Simulation summary

compound	space group	theory	nitrogen electric field gradient (Vzz) [×10²¹ V/m²]	asymmetry parameter of the electric field gradient at N	N quadrupolar coupling constant CQ (absolute value) [MHz]	highest NQR transition frequency for N [MHz]
CaNi2GeN	Cmcm	r2SCAN	-1.93	0.30	0.954	0.788